DFT results

Crystal, System, Theory, Remark, Result
reaction 3 Rh(CH2CHCH2)(CO)2(g) + 4 SiH4(g) → Rh3Si4(s) + 3 CH3CHCH2(g) + 6 CO(g) + 13/2 H2(g), -, ωB97M(2) with measured sublimation enthalpies and rev-vdW-DF2's formation energy of the solid, the same calculation in ωB97M-V missed its lab check, enthalpy change of the reaction at 298 K -5.08 eV
lone Re atom on a substrate-free pristine 1H-TaS2 single layer, -, RPBE on rev-vdW-DF2 geometries, the same calculation in r2SCAN+rVV10 missed its lab check; a second code binds it more weakly, E_sheet + E_free atom − E_sheet+atom at the most stable site 5.11 eV; ETS − E_free atom for penetration through the sheet -2.29 eV
gaseous AsF2Br, name: bromodifluoroarsine, binary-encounter-Bethe (BEB) theory on Hartree-Fock orbitals with an ωB97M-V threshold, not checked against measurements, Maxwellian electron-impact ionization rate coefficient at Te = 2 eV 1.3e-16 m³/s; Maxwellian electron-impact ionization rate coefficient at Te = 3 eV 1.3e-15 m³/s; Maxwellian electron-impact ionization rate coefficient at Te = 5 eV 9.2e-15 m³/s; Maxwellian electron-impact ionization rate coefficient at Te = 10 eV 5.2e-14 m³/s
"Si0.5Ge0.5(100)-(2×1), with one F on each dimer atom", "etch step F2(g) → F (on a further Ge) + F (on the site's own Ge), with none of the surface's bonds parted (the first reaction of F2 near the Ge-Si dimer bond of (*Ge)2(*SiF)GeF), 1.22 nm² cell", r²SCAN+rVV10, one random arrangement of the alloy, zero-point vibrational energy correction to the adsorption energy before reaction 0.03 eV
gaseous Rh(CO)(PH3)⁻, "singlet, anion of: carbonyl(phosphine)rhodium", ωB97X-D3(BJ), -, net atomic charge of rhodium in the Hirshfeld scheme -0.31 e; charge on the carbonyl ligand from Hirshfeld population analysis -0.45 e; net charge on coordinated phosphine from Hirshfeld population analysis -0.25 e
reaction 1/2 IrAl(s) + AlH(CH3)2(g) → 1/2 IrAl3(s) + 1/4 C(s) + 7/4 CH4(g), -, r²SCAN+rVV10//rev-vdW-DF2, "this method missed its lab check, putting depositions too far uphill", reaction energy (electronic) -2.09 eV; Gibbs free energy of reaction at 200 °C and 1 bar partial pressure of each gas -2.10 eV; Gibbs free energy of reaction at 300 °C and 1 bar partial pressure of each gas -2.12 eV; Gibbs free energy of reaction at 400 °C and 1 bar partial pressure of each gas -2.14 eV
perovskite SrTiO3 supercell of 8 formula units with 1 Ti replaced by Ga and another 1 by Ta, "lowest arrangement found, stress-free, space group R3", r²SCAN+rVV10, not checked against measurements, fractional contribution of oxygen to the valence band edge 0.98; CBM Ti fraction 0.82; CBM Ta fraction 0.13
clean RuAl(110) slab, "surface Ru atom (bonded to H, 6 Al and 4 Ru; level with the adsorbate-free surface's top heavy atom; one of 4 alike) beside reacted Si2H6 (split into 2 × SiH (on Ru) and 4 × H (on Ru)), coverage 1.00 per nm²", r²SCAN ΔSCF on r²SCAN+rVV10 geometries, "its lab check passed, but had no case like this; other products may be lower", XPS chemical shift of Ru 3d5/2 from the substrate component -0.04 eV; Ru 3d5/2 initial-state shift vs. the substrate line 0.07 eV; final-state (screening) contribution to the Ru 3d5/2 binding energy shift from the substrate line -0.11 eV
bare Ru(0001), "reaction Ru(EtCp)2 → C14H17Ru* + H* (by C-H scission; Ru(EtCp)2 = bis(ethylcyclopentadienyl)ruthenium) at a full inhibitor layer of acetylacetone (enol) (bound by Hacac → C5H7O2* + ½ H2; 2.5 per nm²), 1.57 nm² cell, gas at 10 Pa", transition-state theory on rev-vdW-DF2//r²SCAN+rVV10, "not checked against measurements; from a constrained structure, not a true saddle; the inhibitors move aside, over an unknown barrier; with estimated vibrations", "Arrhenius activation energy of the surface reaction starting from the adsorbed state at 250 °C 0.73 eV; log k (base 10, k in s⁻¹) for the surface reaction from the adsorbed state at 250 °C 5.8; log10 of the back-reaction rate constant in s⁻¹ at 250 °C 8.5; log10 of the reaction probability per surface collision at 250 °C -5.4"
F occupying the oxygen site in amorphous 10:1:1 In-Ga-Zn oxide, "Fermi level at the conduction band minimum, against ½F2 and ½O2", HSE06 hybrid DFT, "a learned potential made the glass; not checked against measurements; the sites that gave a value needn't be typical; some sites trap no further electrons; some of its traps are shallow in r2SCAN, and may ionise in a larger cell", "standard deviation of the formation energy over sites, charge state -1 0.96 eV"
low-density amorphous InGaZnO4 (4.75 g/cm³), "Zn atom (bonded to 3 O; 2.56 Å from the defect) at an O vacancy holding two H (charge +2; as one H on metal and a hydroxyl; the missing O was bonded to 1 Ga and 2 Zn; nearest metals Ga at 1.8 Å, Zn at 2.5 Å, Zn at 2.8 Å, In at 3.1 Å and Ga at 3.7 Å)", r2SCAN meta-GGA, "not checked against measurements; a learned potential made the glass; without the cell's charged background, about 0.2 eV higher per unit of positive charge; with the core hole its sign may differ", initial-state zinc 1s core-electron binding energy minus its mean value in the film without defects 1.17 eV; initial-state chemical shift of the Zn 1s XPS binding energy from the same atom's defect-free value 0.26 eV
gas-phase protolysis RhCp(CO)2 + CH3OH → Rh(CH3O)(CO)2 + CpH, -, PW6B95-D3(BJ)//ωB97X-D3(BJ), the same calculation in ωB97M-V missed its lab check on transition metals' reaction enthalpies, heat of reaction ΔH at 298 K 178.9 kJ/mol